At the HSE06 on r2SCAN geometries level, a Ga atom (bonded to 4 O; 3.96 Å from the defect) at an O vacancy (charge 0; the missing O was bonded to 1 In and 2 Zn; nearest metals Zn at 1.4 Å, In at 1.7 Å, Zn at 1.8 Å, In at 3.2 Å and Zn at 3.5 Å) in amorphous InGaZnO4 quenched at 270 K/ps (remark: such values missed their lab check; a learned potential made the glass; the structure isn't a minimum in HSE06) shows a nuclear quadrupole coupling constant C_Q of ⁷¹Ga of 20.8 MHz.